First-principles data

According to r2SCAN+rVV10, the reaction Ga(C2H5)3(g) → Ga(C2H5)2* + C2H5* (dissociative adsorption) at the two atoms of one dimer (bare Ge and bare Ge) on Ge(001)-(2×1) with all other surface sites capped by H (2.56 nm² surface cell) has a d(Ga–Ge) at the TS (bond formed) of 2.93 angstrom, a d(C–Ge) at the TS (bond formed) of 3.22 angstrom, a TS bond length of the Ga–C bond that is cleaved of 2.06 angstrom and a lower bound on the size of the imaginary frequency along the reaction coordinate at the TS of 92 cm-1.